Simulation summary

Calculations on titanium impurity at the CSL Σ5 (310)[001] symmetric tilt boundary in fcc aluminum (solute coverage of one atom per 1.01 nm²) with r²SCAN (remark: this method missed its lab check; may depend on the cell's size) yield a segregation energy at the preferred site with respect to the substitutional position in bulk Al (negative = exothermic) of 0.02 eV.